hydroxylated monoclinic HfO2(-111), with 2.3 terminal OH and 2.3 bridging OH per nm², O atom (in C8H19HfO3; bonded to C and Hf) of the adsorbed product of the step O-Hf(OtBu)3* + H2O → O-Hf(OH)(OtBu)2* + tBuOH (earlier: Hf(OtBu)4 binds at O-H and loses OtBu as tBuOH), coverage 0.76 per nm²; r2SCAN ΔSCF on r2SCAN+rVV10 geometries (remark: not checked against measurements; the product may have lower forms); core-level O 1s binding-energy shift (relative to O bonded to C and Hf in gaseous Hf(OtBu)4) 0.06 eV; initial-state part of the O 1s shift (relative to O bonded to C and Hf in gaseous Hf(OtBu)4) 0.92 eV; final-state (screening) part of the O 1s shift (relative to O bonded to C and Hf in gaseous Hf(OtBu)4) -0.86 eV
a-HfO<sub>2</sub>/a-InGaZn<sub>4</sub>O<sub>7</sub> stack, O atom (bonded to 1 Ga at 1.85 Å, 1 Zn at 2.02 Å and 2 In at 2.25 to 2.27 Å; 2.3 Å from the defect's centre; 3.2 Å into the amorphous InGaZn4O7 from the interface) at a Zn vacancy with added H (charge -1; 1.4 Å into the amorphous InGaZn4O7 from the interface) in a stack; PBEsol ΔSCF on HSE06 geometries (remark: atoms' shifts narrowly missed their lab check; one small model of the interface; includes a wider rearrangement of the stack; the passivant doesn't stay bonded at the defect); O 1s core-level shift relative to the same atom in the defect-free structure 0.05 eV; contribution of initial-state effects to the oxygen 1s XPS shift compared with the same atom without the defect -0.03 eV; contribution of final-state screening to the oxygen 1s XPS shift compared with the same atom without the defect 0.08 eV
bare (0001)-oriented slab of hexagonal La<sub>2</sub>O<sub>3</sub>, surface O atom (bonded to 4 La; 0.8 Å below the adsorbate-free surface's top heavy atom) beside reacted HCOOH (split into CHO2 (on La) and H (on O)), coverage 0.83 per nm²; PBEsol ΔSCF on r2SCAN+rVV10 geometries (remark: its lab check passed, but had no case like this; the substrate's O line converged slowly; other products may be lower; a little less sure, as it converged slowly); O 1s core-level shift with respect to the substrate line -0.11 eV
a-HfO<sub>2</sub>/a-In<sub>2</sub>O<sub>3</sub> stack, O atom (bonded to 3 In at 2.08 to 2.19 Å; 3.0 Å from the defect's centre; 3.1 Å into the amorphous In2O3 from the interface) at an In vacancy with added 3 H (charge +2; 3.5 Å into the amorphous In2O3 from the interface) in a stack; HSE06 ΔSCF (remark: atoms' shifts narrowly missed their lab check; one small model of the interface; includes a wider rearrangement of the stack); O 1s core-level shift relative to the same atom in the defect-free structure 0.17 eV
alpha-Al2O3 in R-3c, Ca on Al's site next to Y on Al's site, charge -1, atom: O with 2 Al at 1.79 to 1.90 Å, 1 Y at 2.04 Å and 1 Ca at 2.23 Å, 2.0 Å from the defect; PBEsol ΔSCF on r2SCAN geometries (remark: such values missed their lab check); O 1s core-level shift relative to the perfect crystal -1.39 eV
amorphous In-Ga-Zn-O (In:Ga:Zn = 1:4:1), O atom (neighbours Ga at 1.80 Å (which has 4 O), Ga at 1.81 Å (4 O), Ga at 2.03 Å (6 O)), defect-free, quenched sample 6; LAK ΔSCF on r2SCAN geometries (remark: not checked against measurements; a learned potential made the glass); O 1s binding energy relative to the average for oxygen in the defect-free film -0.18 eV
a-Hf<sub>0.5</sub>Zr<sub>0.5</sub>O<sub>2</sub>/a-SiO<sub>2</sub> stack, O atom (bonded to 1 Si at 1.60 Å and 1 Hf at 2.00 Å with an angle of 101°; 2.3 Å from the defect's centre; 1.4 Å into the amorphous SiO2 from the interface) at interstitial H (charge -1; 2.5 Å into the amorphous SiO2 from the interface) in a stack; HSE06 ΔSCF (remark: atoms' shifts narrowly missed their lab check; one small model of the interface); O 1s core-level shift relative to the same atom in the defect-free structure -0.31 eV
amorphous In-Ga-Zn-O (In:Ga:Zn = 4:1:1), O atom (neighbours Ga at 1.85 Å (which has 4 O), Zn at 1.92 Å (5 O), In at 2.17 Å (6 O)), defect-free, quenched sample 6; HSE06 ΔSCF on r2SCAN geometries (remark: not checked against measurements; a learned potential made the glass); O 1s binding energy relative to the average for oxygen in the defect-free film 0.36 eV
amorphous Ga-Zn oxide (Ga:Zn = 2:1), hydroxyl's O at interstitial H (charge -1; with two electrons trapped on metals); LAK ΔSCF on r2SCAN geometries (remark: a learned potential made the glass; without the cell's charged background, about 0.2 eV higher per unit of positive charge; some sites may ionize in a larger cell; some sites aren't minima in HSE06; most sites include a lasting rearrangement of the glass); O 1s core-level shift (CLS) averaged over 34 sites and referenced to the mean O binding energy in the defect-free film 1.03 eV; minimum ΔE<sub>B</sub>(O 1s) over 34 sites, referenced to the mean for O in the defect-free film -0.02 eV; highest O 1s core-level shift among 34 sites, relative to the mean O 1s binding energy of the defect-free film 1.97 eV; O 1s ⟨ΔE<sub>b</sub>⟩ over the 9 sites with bonds to 2 Ga (zero at the mean O binding energy of the film without defects) 1.23 eV; O 1s XPS binding energy shift from the oxygen average of the defect-free film, mean of the 7 sites coordinated to 1 Ga and 1 Zn 0.87 eV; O 1s XPS binding energy shift from the oxygen average of the defect-free film, mean of the 10 sites coordinated to 1 Ga and 2 Zn 1.23 eV
amorphous-phase In<sub>2</sub>O<sub>3</sub>, O atom (neighbours In at 2.04 Å (which has 4 O), In at 2.07 Å (5 O), In at 2.13 Å (5 O); 2.83 Å from the defect) at an O vacancy (charge +2; the missing O was bonded to 3 In; nearest metals In at 2.3 Å, In at 2.4 Å, In at 3.3 Å, In at 3.4 Å and In at 4.0 Å); r2SCAN ΔSCF (remark: not checked against measurements; a learned potential made the glass; includes a lasting rearrangement of the glass; without the cell's charged background, about 0.2 eV higher per unit of positive charge); O 1s binding energy relative to the average for oxygen in the defect-free film 0.57 eV
ordered Hf<sub>0.5</sub>Zr<sub>0.5</sub>O<sub>2</sub> in Pc, complex of a substitutional magnesium impurity at the hafnium site and a substitutional carbon impurity at the oxygen site, polar orthorhombic phase, Hf and Zr in alternate (001) planes, charge -2, on the O site with 2 Hf at 2.04 to 2.14 Å and 1 Zr at 2.17 Å, atom: O with 1 C at 1.53 Å, 1 Mg at 2.03 Å, 1 Zr at 2.10 Å and 1 Hf at 2.73 Å, 1.5 Å from the defect; r2SCAN ΔSCF (remark: such values missed their lab check); O 1s core-level shift relative to the same site in the perfect crystal 0.60 eV; ΔE<sub>B</sub>(O 1s) relative to the perfect-crystal O site average 0.38 eV; O 1s initial-state CLS vs. the equivalent site in defect-free bulk 0.70 eV; final-state relaxation contribution to the O 1s BE shift from the perfect-lattice value at the same site -0.10 eV
amorphous In-Ga-Zn oxide (In:Ga:Zn = 3:2:1), O atom (neighbours Zn at 2.00 Å (which has 4 O), In at 2.08 Å (5 O), In at 2.23 Å (6 O), In at 2.27 Å (6 O)), defect-free, quenched sample 7; HSE06 ΔSCF on r2SCAN geometries (remark: not checked against measurements; a learned potential made the glass); O 1s binding energy relative to the average for oxygen in the defect-free film 0.17 eV
a-Al<sub>2</sub>O<sub>3</sub>/a-InGaZn<sub>4</sub>O<sub>7</sub> stack, O atom (bonded to 1 Al at 1.71 Å and 2 Zn at 1.90 to 1.93 Å; 4.3 Å from the defect's centre; 0.1 Å into the amorphous Al2O3 from the interface) at an O vacancy with 2 N in place of 2 O beside it (charge 0; 1.3 Å into the amorphous Al2O3 from the interface) in a stack; PBEsol ΔSCF on HSE06 geometries (remark: atoms' shifts narrowly missed their lab check; one small model of the interface; includes a wider rearrangement of the stack; atoms move off their sites); O 1s BE shift (reference: mean peak position inside the amorphous Al<sub>2</sub>O<sub>3</sub>, defect absent) -1.00 eV; initial-state component of the O 1s binding-energy shift, referenced to the average peak position inside the pristine a-Al<sub>2</sub>O<sub>3</sub> -0.38 eV; screening contribution to the O 1s binding-energy shift with respect to the average inside the a-Al<sub>2</sub>O<sub>3</sub> without the defect -0.62 eV
bare Ir(111), O atom (bonded to C and Ti, and to Ir of the surface; one of 3 alike) of intact adsorbed Ti(OiPr)4, coverage 0.63 per nm²; r2SCAN ΔSCF on r2SCAN+rVV10 geometries (remark: not checked against measurements); core-level O 1s binding-energy shift (relative to O bonded to C and Ti in gaseous Ti(OiPr)4, after adding the adsorbate-free surface's work function) 0.62 eV; initial-state part of the O 1s shift (relative to O bonded to C and Ti in gaseous Ti(OiPr)4, after adding the adsorbate-free surface's work function) 3.00 eV; final-state (screening) part of the O 1s shift (relative to O bonded to C and Ti in gaseous Ti(OiPr)4, after adding the adsorbate-free surface's work function) -2.38 eV
amorphous SiO<sub>2</sub> surface at a coverage of 4.1 OH per nm², O atom (in C2H5OSi; bonded to C and Si) of the adsorbed product of the step O-H* + (O)2Si(OEt)2* → (O)3Si(OEt)* + EtOH (earlier: Si(OEt)4 binds at O-H and loses OEt as EtOH, then the grafted group loses OEt as EtOH to another O-H), coverage 0.69 per nm²; PBEsol ΔSCF on r2SCAN+rVV10 geometries (remark: not checked against measurements; one small patch, and a learned potential made the glass; the surface is metastable, as it has a lower form; the product may have lower forms); ΔBE(O 1s) vs. O bonded to C and Si in TEOS(g) 0.21 eV
amorphous HfO2 between TiN(001) electrodes, O atom (bonded to 3 Hf at 2.01 to 2.20 Å; 3.1 Å from the defect's centre; 4.3 Å into the amorphous HfO2 from the electrode's outer plane) at interstitial N (2.2 Å into the amorphous HfO2 from the electrode's outer plane) in a stack; r2SCAN ΔSCF (remark: atoms' shifts narrowly missed their lab check; one small model of the interface; the stack has a lower, rebuilt form; includes a wider rearrangement of the stack; the shift's zero is unsure by a few tenths of an eV); O 1s binding energy shift with respect to the average in defect-free amorphous HfO<sub>2</sub> at 3–5.5 Å from the metal -0.93 eV
a-Al<sub>2</sub>O<sub>3</sub>/a-SiO<sub>2</sub> stack, O atom (bonded to 1 Si at 1.70 Å and 2 Al at 1.85 to 1.94 Å; 4.7 Å from the defect's centre; 0.8 Å into the amorphous Al2O3 from the interface) at an O vacancy (charge +2; 2.6 Å into the amorphous Al2O3 from the interface) in a stack; r2SCAN ΔSCF on HSE06 geometries (remark: atoms' shifts narrowly missed their lab check; one small model of the interface); O 1s BE shift (reference: mean peak position inside the amorphous Al<sub>2</sub>O<sub>3</sub>, defect absent) 2.37 eV
a-InZnO (In:Zn = 2:1), O atom (neighbours In at 2.09 Å (which has 5 O), In at 2.15 Å (6 O), In at 2.18 Å (5 O), In at 2.31 Å (6 O); 2.48 Å from the defect) at an O vacancy (charge +2; the missing O was bonded to 4 In; nearest metals In at 2.1 Å, In at 2.3 Å, In at 2.5 Å, In at 2.6 Å and In at 3.3 Å); r2SCAN ΔSCF (remark: not checked against measurements; a learned potential made the glass; without the cell's charged background, about 0.2 eV higher per unit of positive charge); O 1s binding energy relative to the average for oxygen in the defect-free film 0.12 eV
pristine anatase TiO<sub>2</sub>(101), O atom (bonded to C, and to Ti of the surface) of intact adsorbed acetic acid, coverage 0.86 per nm²; PBEsol ΔSCF on r2SCAN+rVV10 geometries (remark: not checked against measurements); chemical shift ΔE<sub>b</sub> of the oxygen 1s binding energy relative to oxygen bonded to carbon in AcOH vapour -0.35 eV
W(110) slab with a p(2×1) array of O adatoms in threefold-coordinated hollows (½ monolayer), O atom (in O2Ru; bonded to Ru, and to 2 W of the surface) of reacted RuO4 (split into O2Ru (on W) and 2 × O (on W)), coverage 0.88 per nm²; RPBE ΔSCF on r2SCAN+rVV10 geometries (remark: not checked against measurements; other products may be lower); BE(O 1s) + Φ(adsorbate-free surface) − BE(O 1s, O bonded to Ru in RuO<sub>4</sub> gas) -4.16 eV
a-InZnO (In:Zn = 1:5), O atom (neighbours Zn at 1.91 Å (which has 4 O), Zn at 1.93 Å (4 O), In at 2.02 Å (5 O)), defect-free, quenched sample 6; HSE06 ΔSCF on r2SCAN geometries (remark: not checked against measurements; a learned potential made the glass); O 1s binding energy relative to the average for oxygen in the defect-free film -0.59 eV
amorphous-phase InGaZnO<sub>4</sub>, O atom (of a hydroxyl; neighbours In at 2.21 Å (which has 6 O), In at 2.22 Å (6 O), Ga at 2.23 Å (5 O); H at 0.965 Å; 0.96 Å from the defect) at interstitial H (charge +1; as a hydroxyl; nearest metals Ga at 2.6 Å, In at 2.7 Å, In at 2.7 Å, Ga at 3.0 Å and Zn at 3.4 Å); r2SCAN ΔSCF (remark: a learned potential made the glass; includes a lasting rearrangement of the glass; without the cell's charged background, about 0.2 eV higher per unit of positive charge); O 1s binding energy relative to the average for oxygen in the defect-free film 1.10 eV
a-InZnO (In:Zn = 5:1), O atom (neighbours In at 2.16 Å (which has 5 O), In at 2.21 Å (6 O), In at 2.27 Å (6 O), In at 2.29 Å (6 O)), defect-free, quenched sample 4; LAK ΔSCF on r2SCAN geometries (remark: not checked against measurements; a learned potential made the glass); O 1s binding energy relative to the average for oxygen in the defect-free film 0.04 eV
amorphous In-Ga-Zn-O (In:Ga:Zn = 5:1:6), O atom (of a hydroxyl; neighbours Zn at 1.99 Å (which has 4 O), Zn at 1.99 Å (4 O), In at 2.49 Å (4 O); H at 0.971 Å; 0.97 Å from the defect) at interstitial H (charge -1; as a hydroxyl; nearest metals Zn at 2.4 Å, Zn at 2.4 Å, In at 2.6 Å, In at 2.7 Å and Ga at 3.1 Å); HSE06 ΔSCF on r2SCAN geometries (remark: a learned potential made the glass; it may ionize in a larger cell; metals trap two of the electrons, and in HSE06 such forms are almost never as stable as charge +1; without the cell's charged background, about 0.2 eV higher per unit of positive charge); O 1s binding energy relative to the average for oxygen in the defect-free film 1.52 eV